First-principles data

With HSE06, we obtain for ZrCu2Ni2Ga intermetallic in No. 44 a density of states within about 0.2 eV of the Fermi level of 0.545 states/eV per atom.
Calculations on HfTe (hafnium telluride) in No. 109 with HSE12s yield a calculated band gap of 0.00 eV.
Calculations on Zr3Co6Al2In intermetallic in No. 71 with PBEsol yield a density of states within about 0.4 eV of the Fermi level of 0.605 states/eV per atom, a spin polarisation near the Fermi level of 30.92 %, a shear modulus (Hill average) of 84.42 GPa, a Young's modulus (Hill average) of 218.1 GPa, a highest zone-centre vibration of the computed cell of 316.2 cm⁻¹ and a largest spin moment on one atom of 0.593 μB.
With HSE06, we obtain for Na2LaO6I in No. 148 (under biaxial strain of +1% in the (11-20) plane) a calculated smallest direct gap of 4.494 eV.
Calculations on Cu2GaBTeSe3 in No. 1 with r2SCAN yield a volume of 20.5 Å³/atom.
Calculations on Ta2NbGe2 (tantalum niobium germanide) in No. 127 with PBEsol yield a formation energy of -0.39 eV/atom.
Calculations on Sr2ZnO2Cl2 in No. 12 with r2SCAN yield an electron effective mass of 0.44 m_e.
With PBEsol, we obtain for Ta2MoGa intermetallic in No. 123 a resistivity at 300 K of 27.4 μΩ cm.
Calculations on ZrF4 (zirconium fluoride) in No. 43 with PBEsol yield a static dielectric constant of 9.1.
With SevenNet-0 (machine-learned potential), we obtain for NaInSeTe in I212121 (remark: doubtful: it relaxed to a cell whose proportions differ from the given one's by over 8%) a lowest optical phonon at the zone centre (negative if imaginary) of 40.60 cm⁻¹.
With PBEsol, we obtain for Cu2CdGeSeTe3 in No. 8 ((001) in-plane biaxial strain of +1.5%, no out-of-plane cell relaxation) (remark: without LO-TO splitting) a highest zone-center phonon of 222 cm-1.
Calculations on Se4O9 in R-3 with HSE06+D3(BJ) yield a calculated smallest direct gap of 3.313 eV.
Calculations on Pd2Si3 (palladium silicide) in No. 194 with PET-OMat-S (machine-learned potential) yield an elastic constant C44 of 44.38 GPa and a Poisson's ratio (Hill average) of 0.379.
With r2SCAN, we obtain for Ti3Ru2Au in P4/mmm a calculated band gap of 0.00 eV.
Calculations on AgZnSO4F in No. 15 with r2SCAN+D3(BJ)-ATM yield an electron effective mass of 0.45 m_e.
Calculations on B3N2P in No. 21 (under an applied pressure of 6 GPa) with r2SCAN (remark: without LO-TO splitting) yield a highest zone-center phonon of 1138 cm-1.
With HISS, we obtain for ScWN3 (scandium tungsten nitride) in No. 26 a calculated band gap of 2.77 eV.
With PBEsol, we obtain for Hf2CrAuC (hafnium chromium gold carbide) in No. 123 (under an applied pressure of 4 GPa) a density of states within about 0.2 eV of the Fermi level of 0.668 states/eV per atom.
With HSE06, we obtain for MgVO2 (magnesium vanadium oxide) in No. 12 (+2% [100] uniaxial strain) a lattice constant a of 5.201 Å, a lattice constant b of 3.015 Å, a lattice constant c of 5.253 Å, a density of 4.588 g/cm³, a mean distance to the nearest neighbour of 2.113 Å and a shortest distance from Mg to its first shell of neighbours of 2.097 Å.
With HSE06+D3(BJ), we obtain for Ga4Al4TeSe7 in No. 156 (-1% [11-20] uniaxial strain) a calculated band gap of 1.04 eV.
Calculations on BaPtF (barium platinum fluoride) in No. 166 with HSE06 yield a calculated band gap of 0.82 eV.
Calculations on Mn2FeAl3 in P4/mmm with MACE-MPA-0 (machine-learned potential) yield a lowest optical phonon at the zone centre (negative if imaginary) of 140.7 cm⁻¹.
Calculations on Ga2Al5As4Sb3 in No. 160 with N12 yield an elastic constant C44 of 32.90 GPa, a Poisson's ratio (Hill average) of 0.256, a Vickers hardness (empirical estimate) of 5.491 GPa, a longitudinal speed of sound in a polycrystal of 4.985 km/s, a transverse speed of sound in a polycrystal of 2.854 km/s and an elastic Debye temperature of 323.0 K.
With r2SCAN+D3(BJ), we obtain for TiSn3S6Te2 in No. 156 a lowest optical phonon at the zone centre (negative if imaginary) of 16.03 cm⁻¹.